DFT results

HSE06 on r2SCAN geometries predicts that an O atom (bonded to 2 In and 2 Zn; 3.76 Å from the defect) at interstitial H (charge +1; as a hydroxyl; nearest metals Zn at 2.3 Å, Zn at 2.5 Å, Zn at 2.5 Å, Zn at 2.5 Å and In at 2.6 Å) in amorphous indium-zinc oxide (1:3 In:Zn) (remark: such values missed their lab check; a learned potential made the glass) has a quadrupole coupling C_Q of ¹⁷O of -1.11 MHz.